When carborundum (SiC) (C2/m) (-3.6% uniaxial strain along [100], other dimensions held) is calculated with DFT-PBEsol, the lowest optical phonon at the zone centre (negative if imaginary) is 209.0 cm⁻¹.
When Cd6SSe2Te3 (P3m1) is calculated with DFT-PBEsol, the lowest optical phonon at the zone centre (negative if imaginary) is 18.62 cm⁻¹, the mean lattice thermal conductivity at 300 K is 3.067 W/(m K), the lattice thermal conductivity across the c axis at 300 K is 3.307 W/(m K) and the mean lattice thermal conductivity at 300 K with a single isotope of each element is 3.102 W/(m K).
We ran DFT-r2SCAN on Ta3Mn3Ir3Al2Tl (Imm2) (-2.25% biaxial strain in the (001) plane, other dimensions held) and found that its lowest optical phonon at the zone centre (negative if imaginary) is 102.5 cm⁻¹.
We ran PET-OMat-S (machine-learned potential) on V6RhNi (Pm-3) and found that its lowest optical phonon at the zone centre (negative if imaginary) is 149.7 cm⁻¹.
When CsKS2 (Imm2) is calculated with DFT-PBEsol, the lowest optical phonon at the zone centre (negative if imaginary) is 73.70 cm⁻¹, the mean electronic relative permittivity is 3.100 and the long-wavelength refractive index (mean over directions) is 1.761.
We ran DFT-PBEsol on CdO (P3m1) and found that its lowest optical phonon at the zone centre (negative if imaginary) is 27.33 cm⁻¹.
When Fe3AlNi2 (P3m1) is calculated with DFT-r2SCAN, the lowest optical phonon at the zone centre (negative if imaginary) is -119.7 cm⁻¹.
When TaCrIr10 (C2/m) is calculated with DFT-r2SCAN, the lowest optical phonon at the zone centre (negative if imaginary) is 92.60 cm⁻¹.
We ran r2SCAN+rVV10 on Ge3Bi2SeTe5 (R3m) and found that its lowest optical phonon at the zone centre (negative if imaginary) is 25.40 cm⁻¹.
When PdIn2 (I4/mcm) is calculated with DFT-PBEsol, the lowest optical phonon at the zone centre (negative if imaginary) is 77.73 cm⁻¹.
When Gd2BiO2 (I4/mmm) (+1% uniaxial strain along [001]) is calculated with MACE-MPA-0 (machine-learned potential), the lowest optical phonon at the zone centre (negative if imaginary) is 46.98 cm⁻¹.
We ran PET-MAD-S 1.6 (machine-learned potential) on Sr2Li2HfSe5 (C2/m) and found that its lowest optical phonon at the zone centre (negative if imaginary) is 39.04 cm⁻¹.
When argentous fluoride (AgF) (P63/mmc) is calculated with PET-OMAD-S (machine-learned potential), the lowest optical phonon at the zone centre (negative if imaginary) is 50.16 cm⁻¹.
We ran PET-MAD-S 1.6 (machine-learned potential) on Sn4SiGe3 (Pmm2) (+4.5% shear strain between [001] and [100]) and found that its lowest optical phonon at the zone centre (negative if imaginary) is 39.21 cm⁻¹.
We ran DFT-r2SCAN on Ga4BP5 (I-4) and found that its lowest optical phonon at the zone centre (negative if imaginary) is 131.6 cm⁻¹, its mean lattice thermal conductivity at 300 K is 42.08 W/(m K), its lattice thermal conductivity across the c axis at 300 K is 42.30 W/(m K), its lattice thermal conductivity along the c axis at 300 K is 41.65 W/(m K) and its mean lattice thermal conductivity at 300 K with a single isotope of each element is 43.99 W/(m K).
When BaSnS2 (Pm) is calculated with DFT-r2SCAN, the lowest optical phonon at the zone centre (negative if imaginary) is 65.50 cm⁻¹, the mean lattice thermal conductivity at 300 K is 2.303 W/(m K) and the mean lattice thermal conductivity at 300 K with a single isotope of each element is 2.337 W/(m K).
When LaPdGe2Si (I4mm) (+2% biaxial strain in the (100) plane) is calculated with DFT-PBEsol, the lowest optical phonon at the zone centre (negative if imaginary) is 88.76 cm⁻¹.
When OsSi4P4 (P1) (-1.5% uniaxial strain along [010]) is calculated with DFT-PBEsol, the lowest optical phonon at the zone centre (negative if imaginary) is 179.1 cm⁻¹, the mean electronic relative permittivity is 15.19 and the long-wavelength refractive index (mean over directions) is 3.897.
When MnAlSn (I4mm) is calculated with MACE-MPA-0 (machine-learned potential), the lowest optical phonon at the zone centre (negative if imaginary) is 117.0 cm⁻¹.
We ran PET-MAD-S 1.6 (machine-learned potential) on Ag2ZnSiO4 (Pc) and found that its lowest optical phonon at the zone centre (negative if imaginary) is 43.22 cm⁻¹.
When MgPtCuPb (F-43m) is calculated with DFT-HSE06, the lowest optical phonon at the zone centre (negative if imaginary) is 64.96 cm⁻¹.
When Rb2NaKH4 (Cmmm) is calculated with PET-OMAD-S (machine-learned potential), the lowest optical phonon at the zone centre (negative if imaginary) is -72.17 cm⁻¹.
When Hf2Ge (I4/mcm) (-3% biaxial strain in the (001) plane) is calculated with PET-OMat-S (machine-learned potential), the lowest optical phonon at the zone centre (negative if imaginary) is 85.49 cm⁻¹.
When HgSc2Se4 (P-42m) is calculated with DFT-HSE06, the lowest optical phonon at the zone centre (negative if imaginary) is 31.83 cm⁻¹.